DFT results

| formula | space group | system | method | remark | result |
|---|---|---|---|---|---|
| Ru(0001)-p(2×2)-O (θ = 1/4, hcp sites) | - | F atom (bonded to C; one of 6 alike) of intact adsorbed hexafluoroacetylacetone (enol), 0.99 nm⁻² coverage | r2SCAN on r2SCAN+rVV10 geometries | - | ground-state Bader charge of F -0.66 e; Bader atomic charge q(F) in the core-hole final state, hole charge counted 0.05 e; adsorbate Bader electron gain in the core-hole state (overstates charge transfer) 0.56; difference between the highest and lowest initial-state F 1s shifts of like atoms 0.41 eV |
| AlNi | Pm-3m, cubic | one F atom captured by the Al monovacancy, F–Al coordination number 2, V_Al rearranged to V_Ni + Ni_Al | r2SCAN | - | net Bader charge of fluorine -1.00 e; volume of the F atom's Bader basin 10.1 Å³ |
| (111) surface of iridium with 25% of its fcc hollows occupied by oxygen in a 2×2 superstructure | - | F atom (bonded to Ir of the surface; one of 3 alike) of reacted ClF3 (split into Cl (on Ir) and 3 × F (on Ir)), 0.98 nm⁻² coverage | r2SCAN on r2SCAN+rVV10 geometries | other products may be lower | ground-state Bader charge of F -0.56 e; Bader atomic charge q(F) in the core-hole final state, hole charge counted 0.02 e; adsorbate Bader electron gain in the core-hole state (overstates charge transfer) 0.50 |
| bare Si(100) slab with p(2×2) dimer buckling | - | F atom (in FS; bonded to S) of reacted SF4 (split into FS (on Si) and 3 × F (on Si)), 0.85 nm⁻² coverage | r2SCAN on r2SCAN+rVV10 geometries | other products may be lower; less sure, as electrons probably drifted into a level that the hole pulls down | Bader atomic charge q(F) in the core-hole final state, hole charge counted 0.02 e; adsorbate Bader electron gain in the core-hole state (overstates charge transfer) 0.51 |
| (-111)-oriented monoclinic HfO<sub>2</sub> after surface hydroxylation (2.3 × 10¹⁴ terminal and 2.3 × 10¹⁴ bridging OH groups/cm²) | - | F atom (bonded to C; one of 2 alike) of intact adsorbed CHF3, 0.76 nm⁻² coverage | r2SCAN on r2SCAN+rVV10 geometries | - | ground-state Bader charge of F -0.67 e; Bader atomic charge q(F) in the core-hole final state, hole charge counted 0.08 e; adsorbate Bader electron gain in the core-hole state (overstates charge transfer) 0.08; difference between the highest and lowest initial-state F 1s shifts of like atoms 0.06 eV |
| (101) face of alpha-cristobalite SiO<sub>2</sub> with 2.4 O-bound trimethylsilyl groups and 2.4 OH groups per square nanometre | - | F atom (bonded to C of the surface) of reacted ClF3 (split into CH3Cl (with CH3 from the slab, with no bond to the surface), CH3F (with CH3 from the slab, with no bond to the surface) and 2 × F (on Si)), 0.61 nm⁻² coverage | r2SCAN on r2SCAN+rVV10 geometries | one of several forms of this termination; other products may be lower | ground-state Bader charge of F -0.68 e; Bader atomic charge q(F) in the core-hole final state, hole charge counted 0.07 e; adsorbate Bader electron gain in the core-hole state (overstates charge transfer) 0.26 |
| bare Mo(110) | - | F atom (in C4F4; bonded to C; one of 2 alike) of reacted hexafluorobutadiene (split into C4F4 (on Mo) and 2 × F (on Mo)), coverage 0.89 per nm² | r2SCAN on r2SCAN+rVV10 geometries | other products may be lower | ground-state Bader charge of F -0.66 e; Bader atomic charge q(F) in the core-hole final state, hole charge counted 0.03 e; adsorbate Bader electron gain in the core-hole state (overstates charge transfer) 0.69; difference between the highest and lowest initial-state F 1s shifts of like atoms 0.27 eV |
| rutile GeO<sub>2</sub> | - | fluorine-on-oxygen substitution paired with a nitrogen-on-oxygen substitution, charge 0, atom: F with 3 Ge at 1.97 to 2.08 Å and 1 N at 2.49 Å, part of the defect | r2SCAN | - | ground-state Bader charge of F -0.78 e |
| (0001)-oriented β-Si<sub>3</sub>N<sub>4</sub> with surface concentrations of 6.0 × 10¹⁴ NH<sub>2</sub>/cm² and 6.0 × 10¹⁴ NH/cm² | - | F atom (in F5H5HfN3W; bonded to W; accepting an H bond from N; one of 3 alike) of the adsorbed product of the step Hf-N-H* + WF6 → Hf-N-WF5* + HF (earlier: HfCl4 binds at N-H and loses Cl as HCl, then NH3 replaces the grafted group's Cl with NH2, releasing HCl (three times)), 0.67 nm⁻² coverage | r2SCAN on r2SCAN+rVV10 geometries | the product may have lower forms | ground-state Bader charge of F -0.66 e; Bader atomic charge q(F) in the core-hole final state, hole charge counted 0.03 e; adsorbate Bader electron gain in the core-hole state (overstates charge transfer) 0.16; difference between the highest and lowest initial-state F 1s shifts of like atoms 0.50 eV |
| (100)-oriented Si<sub>0.5</sub>Ge<sub>0.5</sub> in the 2×1 dimer reconstruction with one chemisorbed H at every dimer atom | - | F atom (bonded to Si of the surface) of reacted XeF2 (split into Xe (with no bond to the surface), F (on Si) and F (on Ge)), 0.82 nm⁻² coverage | r2SCAN on r2SCAN+rVV10 geometries | one random arrangement of the alloy; other products may be lower | ground-state Bader charge of F -0.87 e; Bader atomic charge q(F) in the core-hole final state, hole charge counted -0.06 e; adsorbate Bader electron gain in the core-hole state (overstates charge transfer) 0.17 |
| clean NiSi(010) surface (indexed in Pnma with b as the shortest axis) | - | F atom (in C4F6, which has no bond to the surface; bonded to C; F-C 1.30 Å; one of 2 alike) of reacted octafluorocyclobutane (split into C4F6 (with no bond to the surface) and 2 × F (on Si)), 0.89 nm⁻² coverage | r2SCAN on r2SCAN+rVV10 geometries | the thin slab distorts; the surface is metastable, as it has a lower form; other products may be lower; a charge-transfer final state, so the main line may lie higher | Bader atomic charge q(F) in the core-hole final state, hole charge counted 0.02 e; adsorbate Bader electron gain in the core-hole state (overstates charge transfer) 0.48 |
| cassiterite (SnO<sub>2</sub>) | - | fluorine-on-oxygen substitution paired with a nitrogen-on-oxygen substitution, charge 0, atom: F with 3 Sn at 2.11 to 2.27 Å and 1 N at 2.68 Å, part of the defect | r2SCAN | - | ground-state Bader charge of F -0.80 e |
| clean (001)-oriented C54 TiSi<sub>2</sub> surface | - | F atom (bonded to C; F-C 1.35 Å; one of 2 alike) of intact adsorbed hexafluorobutadiene, 0.64 nm⁻² coverage | r2SCAN on r2SCAN+rVV10 geometries | the thin slab distorts; the surface is metastable, as it has a lower form; at best metastable, as a reacted form is lower | ground-state Bader charge of F -0.67 e; Bader atomic charge q(F) in the core-hole final state, hole charge counted 0.03 e; adsorbate Bader electron gain in the core-hole state (overstates charge transfer) 0.58; difference between the highest and lowest initial-state F 1s shifts of like atoms 0.14 eV |
| bare (110)-oriented tungsten surface | - | F atom (bonded to 2 W of the surface) of reacted SiF4 (split into F3Si (on W) and F (on W)), 0.88 nm⁻² coverage | r2SCAN on r2SCAN+rVV10 geometries | other products may be lower | ground-state Bader charge of F -0.73 e; Bader atomic charge q(F) in the core-hole final state, hole charge counted -0.07 e; adsorbate Bader electron gain in the core-hole state (overstates charge transfer) 0.42 |
| pristine (-111) facet of m-ZrO<sub>2</sub> | - | F atom (in C4F4; bonded to C; F-C 1.35 Å; one of 2 alike) of reacted hexafluorobutadiene (split into C4F4 (on O and Zr) and 2 × F (on Zr)), 0.75 nm⁻² coverage | r2SCAN on r2SCAN+rVV10 geometries | other products may be lower | ground-state Bader charge of F -0.65 e; Bader atomic charge q(F) in the core-hole final state, hole charge counted 0.06 e; adsorbate Bader electron gain in the core-hole state (overstates charge transfer) 0.31; difference between the highest and lowest initial-state F 1s shifts of like atoms 0.32 eV |
| TiN(001)/m-HfO<sub>2</sub>(010)/TiN(001) stack with 3.7 extra O atoms per nm² | - | added F atom (bonded to 2 Hf at 2.20 to 2.32 Å and 1 Ti at 2.21 Å; 2.0 Å into the monoclinic HfO2(010) from the electrode's outer plane) at F on O's site (2.0 Å into the monoclinic HfO2(010) from the electrode's outer plane) in a stack | r2SCAN | one small model of the interface | ground-state Bader charge of F -0.83 e; change in the atom's electron count on creating its core hole, for bands within about 1 eV of the Fermi level 0.00 |
| additional F atom in a-Ta<sub>4</sub>N<sub>5</sub> | - | in one cell, at the most stable site, with nearby atoms Ta 2.23, Ta 2.26, N 2.44, Ta 2.65, Ta 2.73 Å away | r2SCAN | a learned potential made the glass | QTAIM charge on F -0.82 e; estimated partial volume per F atom -0.2 Å³; Δr<sub>max</sub> over all host atoms (found for N) 0.22 angstrom |
| α-Al2O3 | R-3c | F on O's site next to F on O's site, charge -2, atom: F with 3 Al at 1.77 to 2.31 Å, 1 F at 2.13 Å and 3 O at 2.18 to 2.27 Å, part of the defect | r2SCAN | the vacancy's electrons may be shared out unevenly | ground-state Bader charge of F -0.93 e |
| bare (111)-oriented copper surface | - | F atom (bonded to 3 Cu of the surface) of reacted GeF4 (split into F3Ge (on Cu) and F (on Cu)), 1.14 nm⁻² coverage | r2SCAN on r2SCAN+rVV10 geometries | other products may be lower | ground-state Bader charge of F -0.71 e; Bader atomic charge q(F) in the core-hole final state, hole charge counted -0.07 e; adsorbate Bader electron gain in the core-hole state (overstates charge transfer) 0.41 |
| bare, unpassivated amorphous InGaZnO<sub>4</sub> | - | F atom (bonded to Si, and to In of the surface) of intact adsorbed SiF4, 0.86 nm⁻² coverage | r2SCAN on r2SCAN+rVV10 geometries | one small patch, and a learned potential made the glass | ground-state Bader charge of F -0.84 e; Bader atomic charge q(F) in the core-hole final state, hole charge counted -0.05 e; adsorbate Bader electron gain in the core-hole state (overstates charge transfer) 0.19 |
| wurtzite GaN | P63mc | interstitial F next to interstitial H, charge 0, atom: F with 3 Ga at 1.94 to 2.15 Å and 5 N at 2.31 to 2.43 Å, part of the defect | r2SCAN | - | ground-state Bader charge of F -0.84 e |
| hydroxylated MgO(111) surface with 13.1 bridging OH groups per nm² | - | F atom (bonded to 3 Mg of the surface; accepting an H bond from O) of reacted HF (split into F (on Mg) and H2O (with OH from the slab, with no bond to the surface)), 1.09 nm⁻² coverage | r2SCAN on r2SCAN+rVV10 geometries | other products may be lower | ground-state Bader charge of F -0.88 e; Bader atomic charge q(F) in the core-hole final state, hole charge counted -0.06 e; adsorbate Bader electron gain in the core-hole state (overstates charge transfer) 0.18 |
| 4H-SiC | - | fluorine-on-carbon substitution paired with fluorine in an interstitial position, 4H polytype, charge +2, on the C site with 4 Si at 1.89 Å, atom: F with 2 Si at 1.76 to 1.80 Å and 1 F at 2.03 Å, part of the defect | r2SCAN | - | ground-state Bader charge of F -0.94 e |
| RhAl | Pm-3m | F trapped at a vacancy of Rh, F next to 2 Al | r2SCAN | - | net Bader charge of fluorine -0.99 e; volume of the F atom's Bader basin 10.2 Å³ |
| gaseous bis(hexafluoroacetylacetonato)palladium (Pd(hfac)2) | - | F atom (bonded to C; one of 12 alike), isolated molecule | r2SCAN on r2SCAN+rVV10 geometries | - | ground-state Bader charge of F -0.65 e; Bader atomic charge q(F) in the core-hole final state, hole charge counted 0.08 e; difference between the highest and lowest initial-state F 1s shifts of like atoms 0.12 eV |
| clean TiN(100) | - | F atom (bonded to Hf, and to Ti of the surface; one of 4 alike) of intact adsorbed HfF4, 0.86 nm⁻² coverage | r2SCAN on r2SCAN+rVV10 geometries | - | ground-state Bader charge of F -0.76 e; Bader atomic charge q(F) in the core-hole final state, hole charge counted -0.04 e; adsorbate Bader electron gain in the core-hole state (overstates charge transfer) 0.55 |
| an extra F atom in amorphous WN | - | in one cell, at the most stable site, with nearby atoms W 2.15, W 2.15, W 2.26, N 2.39, N 2.41, N 2.41 Å away | r2SCAN | a learned potential made the glass | QTAIM charge on F -0.76 e; estimated partial volume per F atom 5.8 Å³; Δr<sub>max</sub> over all host atoms (found for N) 0.26 angstrom |
| adsorbate-free CoSi<sub>2</sub>(111) cut to expose an intact Si-Co-Si sandwich layer | - | F atom (bonded to Si of the surface; one of 3 alike) of reacted SF4 (split into FS (on Co and Si) and 3 × F (on Si)), 0.91 nm⁻² coverage | r2SCAN on r2SCAN+rVV10 geometries | other products may be lower | ground-state Bader charge of F -0.86 e; Bader atomic charge q(F) in the core-hole final state, hole charge counted -0.08 e; adsorbate Bader electron gain in the core-hole state (overstates charge transfer) 0.31 |
| TiSi | Pnma, orthorhombic | one F atom captured by the Si monovacancy, F in 3-fold Ti coordination | r2SCAN | - | net Bader charge of fluorine -0.84 e; volume of the F atom's Bader basin 10.4 Å³ |
| clean AlN(10-10) | - | F atom (bonded to Si; one of 2 alike) of intact adsorbed SiF4, 1.08 nm⁻² coverage | r2SCAN on r2SCAN+rVV10 geometries | at best metastable, as a reacted form is lower; less sure, as electrons probably drifted into a level that the hole pulls down | Bader atomic charge q(F) in the core-hole final state, hole charge counted -0.03 e; adsorbate Bader electron gain in the core-hole state (overstates charge transfer) 0.22 |
| clean RuAl(110) | - | F atom (in F4W; bonded to W; one of 2 alike) of reacted WF6 (split into F4W (on Al and Ru) and 2 × F (on Al and Ru)), 1.00 nm⁻² coverage | r2SCAN on r2SCAN+rVV10 geometries | other products may be lower | ground-state Bader charge of F -0.63 e; Bader atomic charge q(F) in the core-hole final state, hole charge counted 0.01 e; adsorbate Bader electron gain in the core-hole state (overstates charge transfer) 0.77; difference between the highest and lowest initial-state F 1s shifts of like atoms 0.21 eV |
| gaseous hafnium tetrafluoride (HfF4) | - | F atom (bonded to Hf; one of 4 alike), isolated molecule | r2SCAN on r2SCAN+rVV10 geometries | - | ground-state Bader charge of F -0.67 e; Bader atomic charge q(F) in the core-hole final state, hole charge counted 0.08 e |